| Formula | Symmetry | System | Theory | Remark | Result |
|---|---|---|---|---|---|
| Ni5In3 | Cmmm, orthorhombic | - | HSE06 | - | cell volume per atom 13.9 Å³/atom |
| PuPd2Si2 | I4/mmm, tetragonal | - | TASK | not the ground state | net magnetic moment μ 1.09 μB per atom |
| Ba2Pt2In | C2/c, monoclinic | (010) facet, 6.2 Å film | r2SCAN+SOC | doubtful: it includes the strain energy of another functional's geometry | surface energy per unit area 0.76 J m⁻² |
| AgCu2 | I4/mmm, tetragonal | - | mBEEF | doubtful: it includes the strain energy of another functional's geometry | heat of formation 0.08 eV atom⁻¹ |
| C54 titanium digermanide | Fddd, orthorhombic | (110) facet, 4.3 Å film | PBEsol | - | surface energy per unit area 1.69 J m⁻² |
| Ti4CrWGa4 | P4/m, tetragonal | - | MACE-MPA-0 (machine-learned potential) | - | heat of formation -0.31 eV atom⁻¹ |
| LiMgPtSb | F-43m, cubic | (110) facet, 9.1 Å film | r2SCAN+rVV10 | - | calculated band gap 0.00 eV |
| LaAu2ZnGa | F222 | - | PBEsol | - | electronic DOS in a window of about ±0.4 eV centered on the Fermi energy 0.594 states/eV per atom; G_Hill 13.93 GPa; Hill-averaged Young's modulus 39.97 GPa; Poisson's ratio (Hill) 0.434; longitudinal acoustic velocity (polycrystalline average) 3.331 km/s; transverse wave speed cT in a polycrystalline solid 1.135 km/s |
| Mg2CdHg4Te7 | Cm, monoclinic | Te_{i}^{×} center, 42-atom cell, from the pure elements | WC | doubtful: it includes the strain energy of another functional's geometry | ΔEf 1.11 eV |
| Ge2Si2C | Cm | neutral Ge vacancy (next to 1 C), 50-atom cell | HSE06 | - | electronic DOS in a window of about ±0.4 eV centered on the Fermi energy 0.117 states/eV per atom |
| filled skutterudite PrFe4As12 | - | V_{As}^{×} center, 34-atom cell, from the pure elements | PBEsol | - | ΔEf 3.24 eV |
| Ba2SrCa | F-43m, cubic | - | AM05 | - | electronic DOS in a window of about ±0.4 eV centered on the Fermi energy 1.459 states/eV per atom |
| RhRu3Ni2 | Pm, monoclinic | - | r²SCAN | doubtful: a missing or small moment may come from starting with too little spin, or none | a-axis lattice constant 2.669 Å; lattice parameter b 4.161 Å; unit cell dimension c 6.977 Å; volumetric mass density 11.43 g/cm3; average distance from each atom to its closest neighbor 2.572 Å; mean interatomic distance between ruthenium and its 12 nearest neighbouring atoms 2.618 Å |
| MgSiPAs | - | film, in (010) orientation,, about 8 Å thick ({110} on the underlying tetragonal axes) | PBEsol | - | calculated band gap 0.88 eV |
| HfZr9Ga6O2 | C2/m | middle pair | optPBE-vdW | - | electronic DOS in a window of about ±0.4 eV centered on the Fermi energy 0.615 states/eV per atom |
| SrSeO4 | P21/c | (001) surface, 10.4 Å film | HSE12s | - | ionization potential (IP) 8.99 eV |
| Fe4Ir4Mn4AlGa3 | P-43m | - | HSE06 | doubtful | ΔE_mix vs. F-43m FeIrMnGa and F-43m FeIrMnAl -9.533 meV/atom |
| NbCo4Al5 | P4/mmm, tetragonal | Co_{Al}^{×} center (site 1 of 3), 40-atom cell | r²SCAN | - | mean outward NN displacement Δr around the defect -0.025 Å; maximum atomic displacement in the host lattice 0.026 Å |
| MgZnSnO4 | Cm, monoclinic | - | HSE06 | - | calculated widest gap in the density of states around EF 2.012 eV; calculated HOMO-LUMO gap 2.012 eV |
| TaPt | - | (110) film, about 9 Å thick ({11-22} on the underlying hexagonal axes), with Pd for the outermost Pt | HSE12 | - | electron work function 4.32 eV |
| K8CaSe9 | Cm, monoclinic | far pair | HSE06 | doubtful: it includes the strain energy of another functional's geometry | pair association energy (negative favors association) -1.403 eV |
| Ba4Ta2O9 | P6_3/m, hexagonal | Zr_{Ta} center, 1 in 4 | WC | - | M_tot per cell 1 Bohr magnetons; largest local magnetic moment (spin contribution) 0.434 Bohr magnetons |
| KBaSb | F-43m | Te substituting for Sb, 1 in 8 | r²SCAN | doubtful: the k-mesh, or the interpolation on it, may be too coarse | M_tot per cell 0.000 Bohr magnetons |
| tetragonal caesium superoxide | I4/mmm, tetragonal | V_{O}^{×} center, 24-atom cell | PBEsol | - | electronic DOS in a window of about ±0.4 eV centered on the Fermi energy 1.708 states/eV per atom |